* gaseous Ga(C2H5)(CH3)2: ωB97X-D3(BJ) dipole moment 0.08 D
* gaseous Mo(NHSi(NH2)3)(OH)F4: ωB97X-V (remark: a species has a lower, rearranged form) dipole moment 8.15 D
* gaseous Ga(NEtMe): PBE0-D3(BJ) dipole moment 0.87 D, ε_HOMO -5.99 eV, theoretical H-L gap 4.86 eV, ZPE correction to the electronic energy 286.5 kJ mol⁻¹, standard molar entropy at 298 K 349 J/(mol K), harmonic ν̃ of the most intense IR band 2964 1/cm
* gaseous B(OEt)3, name: triethoxyborane (TEB): ωB97M-V without VV10//ωB97X-D3(BJ) dipole moment 0.32 D